First-principles data

Within HSE06 hybrid DFT, L12 Ni3Sn [#221] (remark: without LO-TO splitting) is found to have a maximum zone-center phonon frequency (no LO-TO splitting) of 257 cm⁻¹.
ordered Hg0.8Zn0.2S [#119] was studied in Stillinger-Weber (force field), where its lowest zone-centre optic mode frequency (negative when imaginary) equals 35.26 cm⁻¹.
ordered GeI1.25Br0.75 [#8] was studied in r2SCAN+rVV10, where its conduction-band effective mass equals 0.35 mₑ.
Pt2Cu [#139] was studied in r2SCAN meta-GGA, where its intrinsic resistivity at 300 K equals 10.6 μΩ-cm.